Compound & Symmetry & Theory & Result \\
\hline
Ca$_2$Au$_7$Ga & No. 115 & r²SCAN & abs(C$_Q$) for Ga 6.73 MHz; position of the highest-frequency peak in the gallium NQR spectrum 3.37 MHz \\
KH$_2$At & No. 11 & r2SCAN+rVV10 & energy above hull (E$_{hull}$) 39 meV/atom; ρ$_{calc}$ 3.49 g/cm3; ΔE$_f$ with SOC -0.650 eV/atom \\
PbC$_4$NH$_5$S$_2$ & No. 2 & r²SCAN & ⟨V$_{Bader}$⟩(N) 13.7 Å^3; ⟨V$_{Bader}$⟩(H) 5.7 Å^3; ⟨V$_{Bader}$⟩(Pb) 30.6 Å^3; ⟨V$_{Bader}$⟩(C) 9.5 Å^3; ⟨V$_{Bader}$⟩(S) 28.9 Å^3 \\
NbMnPd$_2$ & No. 123 & r²SCAN & volume-specific absorption cross-section σ$_{abs}$/V of a small sphere in H₂O (400–700 nm) 9.3 μm²/μm³; volume-specific absorption cross-section σ$_{abs}$/V of a small sphere in H₂O (700–1350 nm) 3.9 μm²/μm³ \\
PaVCo$_2$H$_6$ & No. 166 & r²SCAN & per-atom electron population of the occupied Co(3d) states 7.8; centroid of the occupied Co 3d PDOS (E$_F$ = 0) -2.34 eV; per-atom electron population of the occupied H(1s) states 1.1; centroid of the occupied H 1s PDOS (E$_F$ = 0) -6.29 eV \\
Hf$_6$Fe$_5$Ni & No. 71 & r²SCAN & first-neighbor distance r(Hf–Fe) 2.70 Å; first-neighbor distance r(Hf–Ni) 2.74 Å \\
La$_2$Ru$_2$Ge$_2$B & No. 12 & r²SCAN & ⟨V$_{Bader}$⟩(La) 22.3 Å^3; ⟨V$_{Bader}$⟩(Ru) 20.8 Å^3; ⟨V$_{Bader}$⟩(Ge) 21.4 Å^3; ⟨V$_{Bader}$⟩(B) 12.0 Å^3 \\
Y$_5$Os$_4$Ge$_{10}$ & No. 127 & r²SCAN & volume per atom 19 Å3/atom \\